When tetragonal Sc3Ni2Ag (P4/mmm, no. 123) is calculated with DFT-r2SCAN, the avg. Bader vol. (Sc) is 11.3 Å3, the avg. Bader vol. (Ni) is 21.3 Å3 and the avg. Bader vol. (Ag) is 25.5 Å3. When orthorhombic YPoI (Pmmn, no. 59) is calculated with r²SCAN shifted to the HSE06 gap + SOC, the theoretical absorption onset energy minus bandgap is 0.86 eV, the E_onset (direct absorption, α = 10/μm) is 2.19 eV, the direct absorption coefficient at 589 nm is 5.6 per μm and the ideal solar cell efficiency η (thickness L = 0.5 μm, direct absorption) is 12.4 %.